Computed values

formula  symmetry  functional  remark  E$_{mix}$ (ref. Cd$_2$SnSe$_4$ and Cd$_2$SnS$_4$, both I$\bar{4}$2m) [meV/atom]
Cd$_2$SnSeS$_3$  Cm, no. 8  HSE06  doubtful: it includes the strain energy of another functional's geometry  1.374
Cd$_2$SnSe$_2$S$_2$  Fmm2, no. 42  LDA  -  0.170